orthorhombic NbCoAl (Pnma), (001) facet, 10.9 Å film by r²SCAN => mean distance to the nearest neighbour 2.368 Å, distance between the film's outermost nuclei 9.364 Å, shortest distance between two atoms 2.248 Å
orthorhombic RuCoAl (Cmcm), (001) facet, 4.2 Å film by PBEsol => mean distance to the nearest neighbour 2.429 Å, distance between the film's outermost nuclei 2.511 Å, shortest distance between two atoms 2.294 Å
hexagonal ScPdP (P-62m), (10-10) facet, 17.0 Å film by r²SCAN => mean distance to the nearest neighbour 2.528 Å, distance between the film's outermost nuclei 15.79 Å, shortest distance between two atoms 2.441 Å
tetragonal Co4Ni5 (I4/mmm), (001) facet, 6.9 Å film by r²SCAN => mean distance to the nearest neighbour 2.409 Å, distance between the film's outermost nuclei 5.158 Å, shortest distance between two atoms 2.403 Å
cubic CaLaInGa (F-43m), (110) facet, 5.3 Å film by r²SCAN => mean distance to the nearest neighbour 3.141 Å, distance between the film's outermost nuclei 3.421 Å, shortest distance between two atoms 3.061 Å
NaNiO2 (Pmmn), (100) surface, 5.6 Å film by r²SCAN => mean distance to the nearest neighbour 1.959 Å, distance between the film's outermost nuclei 4.418 Å, shortest distance between two atoms 1.779 Å
cubic CaMgGa2 (Fm-3m), (110) facet, 9.8 Å film by r²SCAN => mean distance to the nearest neighbour 2.866 Å, distance between the film's outermost nuclei 8.674 Å, shortest distance between two atoms 2.758 Å
orthorhombic NiTeO4 (Imma), (110) facet, 6.4 Å film by HSE06 (remark: not the ground state) => mean distance to the nearest neighbour 1.866 Å, distance between the film's outermost nuclei 4.704 Å, shortest distance between two atoms 1.827 Å
orthorhombic Y6PtZn5 (Cmmm), (010) facet, 14.9 Å film by r²SCAN => mean distance to the nearest neighbour 2.971 Å, distance between the film's outermost nuclei 12.54 Å, shortest distance between two atoms 2.866 Å
rhombohedral ordered Sc0.5Ga0.5N (R-3m), (10-10) facet, 5.4 Å film by HSE06 => mean distance to the nearest neighbour 1.922 Å, distance between the film's outermost nuclei 7.684 Å, shortest distance between two atoms 1.833 Å
Mo4AlS8 (I-4m2), (001) surface, 14.5 Å film by r²SCAN => mean distance to the nearest neighbour 2.303 Å, distance between the film's outermost nuclei 12.49 Å, shortest distance between two atoms 2.269 Å
tetragonal MgRh2Al (P4/mmm), (110) facet, 4.2 Å film by r²SCAN => mean distance to the nearest neighbour 2.533 Å, distance between the film's outermost nuclei 2.405 Å, shortest distance between two atoms 2.477 Å
tetragonal Gd2CuO4 (I4/mmm), (100) facet, 3.9 Å film by PBEsol => mean distance to the nearest neighbour 2.030 Å, distance between the film's outermost nuclei 2.041 Å, shortest distance between two atoms 1.874 Å
trigonal In3AlAs2Sb2 (P3m1), (11-20) facet, 4.4 Å film by r²SCAN => mean distance to the nearest neighbour 2.594 Å, distance between the film's outermost nuclei 3.147 Å, shortest distance between two atoms 2.403 Å
Mg2Ga (R32), (10-10) surface, 7.7 Å film by PBEsol => mean distance to the nearest neighbour 2.849 Å, distance between the film's outermost nuclei 6.356 Å, shortest distance between two atoms 2.731 Å
cubic Sr2HgGe (Fm-3m), (110) facet, 5.5 Å film by r²SCAN => mean distance to the nearest neighbour 3.216 Å, distance between the film's outermost nuclei 2.865 Å, shortest distance between two atoms 3.154 Å
AgCuAu2Sn2 (Cmme), (010) surface, 13.3 Å film by r²SCAN => mean distance to the nearest neighbour 2.747 Å, distance between the film's outermost nuclei 10.97 Å, shortest distance between two atoms 2.683 Å
tetragonal Hf2Au2In (P42/mnm), (100) facet, 11.2 Å film by r²SCAN => mean distance to the nearest neighbour 2.806 Å, distance between the film's outermost nuclei 9.806 Å, shortest distance between two atoms 2.709 Å
orthorhombic Ba2Sr3Pd (Immm), (100) facet, 6.6 Å film by r²SCAN => mean distance to the nearest neighbour 3.452 Å, distance between the film's outermost nuclei 4.512 Å, shortest distance between two atoms 2.990 Å
tetragonal CaY2As2 (P4/mbm), (101) facet, 10.5 Å film by r²SCAN => mean distance to the nearest neighbour 2.824 Å, distance between the film's outermost nuclei 9.682 Å, shortest distance between two atoms 2.714 Å
orthorhombic BaDy2NiO5 (Immm), (100) facet, 5.6 Å film by PBEsol => mean distance to the nearest neighbour 2.163 Å, distance between the film's outermost nuclei 4.318 Å, shortest distance between two atoms 1.855 Å
PtNi6 (R-3m), (11-20) surface, 6.4 Å film by PBEsol => mean distance to the nearest neighbour 2.372 Å, distance between the film's outermost nuclei 5.434 Å, shortest distance between two atoms 2.320 Å
rhombohedral Cr3N2 (R-3c), (0001) facet, 9.4 Å film by r²SCAN => mean distance to the nearest neighbour 1.865 Å, distance between the film's outermost nuclei 8.962 Å, shortest distance between two atoms 1.801 Å
orthorhombic SrLaCo (Cmcm), (001) facet, 7.9 Å film by r²SCAN => mean distance to the nearest neighbour 2.853 Å, distance between the film's outermost nuclei 7.628 Å, shortest distance between two atoms 2.289 Å